First-principles data

A freestanding sheet of ordered W0.5Mo0.5Se2 (#51) (1 monolayer) was studied in GLLB-SC, where its orientationally averaged effective hole mass (harmonic average) equals 0.538 mₑ.